orthorhombic V2TiSi4Sb2 (Cmcm, #63) by DFT-PBE -> bulk modulus K 129 GPa
orthorhombic LiF (Amm2, #38) by r2SCAN+rVV10 -> bulk modulus K 32 GPa; vs experiment: LiF (Fm-3m): bulk modulus 67 GPa (298 K)
orthorhombic CdSO4 (Cmcm, #63) by DFT-r2SCAN -> bulk modulus K 87 GPa
Na4O(OH)2 (C2/m) by r2SCAN+rVV10 -> bulk modulus K 34 GPa